First-principles data

* titanium disilicide (TiSi<sub>2</sub>) [Fddd, orthorhombic], substrate-free layer, 0.62 nm thick, parallel to the (010) plane, a < b < c, 9 atomic layers thick, both surfaces Si-terminated, cut 0.72 Å above the next Ti plane: DFT (r2SCAN) relaxed interlayer distance between layers 1 and 2 from the top 0.686 angstrom, relaxed interlayer distance between layers 2 and 3 from the top 0.594 angstrom, relaxed interlayer distance between layers 3 and 4 from the top 0.430 angstrom
* molybdenum disilicide (MoSi<sub>2</sub>) [I4/mmm, tetragonal], substrate-free layer, 1.17 nm thick, parallel to the (001) plane, 9 atomic planes, both surfaces ending in Si 1.29 Å above the adjacent Mo plane as cut: DFT (r2SCAN) relaxed interlayer distance between layers 1 and 2 from the top 1.208 angstrom, relaxed interlayer distance between layers 2 and 3 from the top 1.283 angstrom, relaxed interlayer distance between layers 3 and 4 from the top 1.300 angstrom
* tantalum (Ta) [Im-3m, cubic], substrate-free layer, 0.7 nm thick, parallel to the (110) plane, 3 monolayers: DFT (r2SCAN) relaxed interlayer distance between layers 1 and 2 from the top 2.256 angstrom, relaxed interlayer distance between layers 2 and 3 from the top 2.256 angstrom
* Os [P63/mmc], free-standing 0.71 nm thick (10-10) film, 6 atomic layers, both faces Os-terminated and cut 0.79 Å above the next layer: DFT (r2SCAN) (remark: magnetic here, unlike the bulk, perhaps spuriously) relaxed interlayer distance between layers 1 and 2 from the top 0.635 angstrom, relaxed interlayer distance between layers 2 and 3 from the top 1.632 angstrom, relaxed interlayer distance between layers 3 and 4 from the top 0.723 angstrom